Computed values

## SiCl<sub>2</sub>I* ⟶ SiCl<sub>2</sub>* + I* at the Si-terminated (011) facet of RhSi (MnP structure type, lattice constants b < a < c)
optB88-vdW//rev-vdW-DF2 results
remark: the same calculation in rev-vdW-DF2 missed its lab check
barrier height from the adsorbed reactant to the transition state: 0.02 eV

## reaction Al(CH3)(Cp)* → Al(CH3)* + (Cp)* on Al-terminated Al3Ta(110)
RPBE//rev-vdW-DF2 results
remark: the saddle has no imaginary mode on a rigid slab
barrier height from the adsorbed reactant to the transition state: 0.20 eV